DFT results

Task: estimate the r2SCAN+rVV10 result for pseudomorphic Ir/Al(110) (2 ML film) (remark: the first layer mixes with or tears the substrate; a form with a torn or sheared substrate is lower).
Answer: work function 5.17 eV, shortest distance from the first layer to substrate Al 2.62 Å, magnitude of the top layer's Hirshfeld spin moment per atom 0.37 μB and top layer's d-band centre relative to the Fermi level -2.25 eV

Q: What does rev-vdW-DF2 give for an adlayer of (CH3)3CN on Mo(111) (1.55 nm² cell) (remark: a forced packing, past saturation)?
A: The work function (5.8 per nm²) is 3.37 eV and the mean Bader charge per adsorbate (5.8 per nm²) is -0.82 e.

Task: estimate the r2SCAN+rVV10 result for single Ga atom on freestanding 1T-TiS$_{2}$ monolayer with one S vacancy in the top S layer (adatom arriving from the upper side, at its relaxed position, 47-atom periodic layer).
Answer: work function (on the atom's side) 5.31 eV

Task: estimate the PBEsol on rescaled r2SCAN geometries result for an unsupported (001) film with a thickness of 1.93 nm, made of Al$_{3}$Ti (titanium trialuminide) (I4/mmm, tetragonal) (D022 structure, 9 atomic layers, both faces Al-terminated) (remark: this method missed its lab check on elements' work functions).
Answer: work function 4.23 eV